Computed values

Compound & Symmetry & Method & Remark & Result \\
\hline
Al2Se5 & C2/m & r2SCAN+rVV10 & has imaginary modes & largest imaginary phonon frequency -60 cm^-1; phonon cut-off frequency ν_max 467 cm^-1 \\
1T-NbSe₂ & P3̄m1, No. 164 & r2SCAN+rVV10 & has imaginary modes & largest imaginary phonon frequency -24 cm^-1; phonon cut-off frequency ν_max 313 cm^-1 \\
SiO2 & P6222 & r2SCAN & has imaginary modes & largest imaginary phonon frequency -73 cm^-1; phonon cut-off frequency ν_max 1269 cm^-1; highest LO phonon frequency at Γ 1269 cm^-1 \\
Pd₃CrO₆ & Cmmm, No. 65 & r2SCAN & has imaginary modes & largest imaginary phonon frequency -388 cm^-1 \\
CuC₅O₂N₂H₃Br & Pmc2₁, No. 26 & r2SCAN+rVV10 & has imaginary modes & largest imaginary phonon frequency -276 cm^-1; phonon cut-off frequency ν_max 3374 cm^-1 \\
SrCrSn(PO₄)₃ & R3̄, No. 148 & r2SCAN+U & has imaginary modes & largest imaginary phonon frequency -33 cm^-1; phonon cut-off frequency ν_max 1241 cm^-1; highest LO phonon frequency at Γ 1241 cm^-1 \\
CuFeF₅ & P1̄, No. 2 & r2SCAN+U & has imaginary modes & largest imaginary phonon frequency -42 cm^-1; phonon cut-off frequency ν_max 689 cm^-1; highest LO phonon frequency at Γ 689 cm^-1 \\
Sr₃ZrF₁₀ & Cmcm, No. 63 & r2SCAN & has imaginary modes & largest imaginary phonon frequency -62 cm^-1; phonon cut-off frequency ν_max 597 cm^-1; highest LO phonon frequency at Γ 597 cm^-1 \\
Sr₅P₃F & P6₃/mcm, No. 193 & r2SCAN+rVV10 & has imaginary modes & largest imaginary phonon frequency -20 cm^-1; phonon cut-off frequency ν_max 311 cm^-1; highest LO phonon frequency at Γ 311 cm^-1 \\
SrLaAgTe₃ & Cmcm, No. 63 & r2SCAN+rVV10 & has imaginary modes & largest imaginary phonon frequency -15 cm^-1; phonon cut-off frequency ν_max 164 cm^-1; highest LO phonon frequency at Γ 164 cm^-1 \\
YAlTe₃ & Ama2, No. 40 & r2SCAN+rVV10 & has imaginary modes & largest imaginary phonon frequency -9 cm^-1; phonon cut-off frequency ν_max 357 cm^-1; highest LO phonon frequency at Γ 357 cm^-1 \\
Zn₂In₂O₅ & R3m, No. 160 & r2SCAN & has imaginary modes & largest imaginary phonon frequency -30 cm^-1; phonon cut-off frequency ν_max 743 cm^-1; highest LO phonon frequency at Γ 728 cm^-1 \\